Calculated properties

orthorhombic ordered Hf0.5Zr0.25Ti0.25NBr [Fmm2, #42] by DFT-LDA (remark: doubtful: it includes the strain energy of another functional's geometry) → mixing energy relative to HfZrN2Br2 and HfTiN2Br2 in the Pmm2 structure 0.892 meV atom⁻¹